DFT results

Compound	Symmetry	Method	Result
Cs3CePu2Te6	C2/m	r2SCAN+rVV10	effective electron mass in the b direction 13 m0; effective mass of electrons along the crystallographic a axis 14 m0
CrH2F2	C2/m	r2SCAN+U+rVV10	effective electron mass in the b direction 3.1 m0
BaSnS3	C2/c	r2SCAN+rVV10	me* at 12° from c 0.57 m0; me* (12° from a*) 1.3 m0; effective electron mass in the b direction 1.7 m0
RbBiIF3	C2/m	r2SCAN	effective electron mass in the b direction 0.62 m0; electron m* at 24° relative to [101] 14 m0; electron m* at 3° relative to [10−1] 16 m0
Ba2FeO4	P21/c	r2SCAN+U	me* (26° from a*) 9.7 m0; effective electron mass in the b direction 36 m0
Fr6Co2O5	Cm	r2SCAN+U+rVV10	effective electron mass in the b direction 0.32 m0; electron m* at 2° relative to [101] 0.34 m0; electron m* at 3° relative to [10−1] 0.37 m0
NaBO2	R-3c	r2SCAN	conduction-band effective mass parallel to the ab plane 0.70 m0; effective mass of electrons along the crystallographic c axis 0.38 m0
ZnPdPt2O6	Cmmm	r2SCAN	effective mass of electrons along the crystallographic c axis 1.9 m0; effective electron mass in the b direction 3.0 m0; effective mass of electrons along the crystallographic a axis 4.6 m0
Sr2AlSiP	P21/m	r2SCAN+rVV10	effective electron mass in the b direction 0.34 m0; electron m* at 16° relative to [101] 0.42 m0; electron m* at 3° relative to [10−1] 1.5 m0
Bi3InS6	Cmc21	r2SCAN+rVV10	effective mass of electrons along the crystallographic a axis 0.46 m0; effective electron mass in the b direction 0.61 m0; effective mass of electrons along the crystallographic c axis 1.2 m0
HgPbP14	Pnma	r2SCAN	effective mass of electrons along the crystallographic c axis 0.70 m0; effective electron mass in the b direction 1.1 m0; effective mass of electrons along the crystallographic a axis 2.0 m0
BaSr2PbBr8	Pmmm	r2SCAN+rVV10	effective mass of electrons along the crystallographic a axis 0.75 m0; effective electron mass in the b direction 1.1 m0; effective mass of electrons along the crystallographic c axis 14 m0
KAgSe	P63/mmc	r2SCAN+rVV10	conduction-band effective mass parallel to the ab plane 0.079 m0; effective mass of electrons along the crystallographic c axis 0.41 m0
CsTa(PO4)2	C2/m	r2SCAN	effective electron mass in the b direction 0.69 m0; effective mass of electrons along the crystallographic a axis 2.0 m0; effective mass of electrons along the ab-plane normal 28 m0
RbLiLu2O4	Cmcm	r2SCAN	effective mass of electrons along the crystallographic a axis 0.39 m0; effective electron mass in the b direction 1.0 m0; effective mass of electrons along the crystallographic c axis 1.4 m0
Ca3Cu2O4I2	I4/mmm	r2SCAN+rVV10	conduction-band effective mass parallel to the ab plane 0.73 m0
Mo3Te2Se7Br10	P-1	r2SCAN+rVV10	electron m* at 10° relative to [01−1] 3.3 m0; electron m* at 4° relative to [011] 3.8 m0; me* (4° from a*) 8.2 m0
C6H6CuN5	Pmmn	r2SCAN+rVV10	effective electron mass in the b direction 1.6 m0; effective mass of electrons along the crystallographic a axis 2.4 m0; effective mass of electrons along the crystallographic c axis 12 m0
RbCaZnF6	Imma	r2SCAN	effective mass of electrons along the crystallographic c axis 3.5 m0; effective mass of electrons along the crystallographic a axis 24 m0
CaCuCl3	C2/c	r2SCAN+rVV10	me* (5° from c*) 0.56 m0; effective electron mass in the b direction 0.63 m0; effective electron mass at 5° to the a direction 0.81 m0
Na4IrO5	I4	r2SCAN	effective mass of electrons along the crystallographic c axis 0.29 m0
VSbF5	C2/c	r2SCAN+U	me* at 5° from c 1.8 m0; effective electron mass in the b direction 1.9 m0; me* (5° from a*) 21 m0
ikaite (CaCO3·6H2O)	-	r2SCAN+rVV10	me* at 10° from c 0.52 m0; effective electron mass in the b direction 0.56 m0; me* (10° from a*) 0.71 m0
MgHg2Se2S	Cmc21	r2SCAN+rVV10	effective mass of electrons along the crystallographic a axis 0.11 m0; effective electron mass in the b direction 0.11 m0; effective mass of electrons along the crystallographic c axis 0.12 m0
C13H13F2NO5	P-1	r2SCAN+rVV10	effective electron mass at 4° to the a direction 5.5 m0; electron effective mass at 10° from the normal to the ac plane 17 m0
Tl2NiGeO6	C2/m	r2SCAN+U	me* (3° from a*) 0.23 m0; electron mass transverse to that direction 0.20 m0
SrAgGaF6	P-31c	r2SCAN	conduction-band effective mass parallel to the ab plane 0.53 m0; effective mass of electrons along the crystallographic c axis 0.57 m0
PbFe(TeO3)2	C2/c	r2SCAN+U+rVV10	electron m* at 21° relative to [10−1] 0.91 m0; effective electron mass in the b direction 0.99 m0; electron m* at 3° relative to [101] 1.2 m0
CsSnS3	P-1	r2SCAN+rVV10	me* at 20° from c 0.44 m0; effective electron mass at 9° to the a direction 1.1 m0; electron effective mass at 11° from the normal to the ac plane 3.2 m0
BaSr2S3	P-3m1	r2SCAN+rVV10	conduction-band effective mass parallel to the ab plane 0.43 m0; effective mass of electrons along the crystallographic c axis 0.46 m0
MnPdO4	P21/c	r2SCAN+U	effective electron mass in the b direction 0.78 m0; electron m* at 5° relative to [10−1] 0.82 m0; electron m* at 5° relative to [101] 1.8 m0
C4H6N4O4	P-1	r2SCAN+rVV10	effective mass of electrons along the crystallographic a axis 2.0 m0; electron effective mass at 22° from the normal to the ac plane 30 m0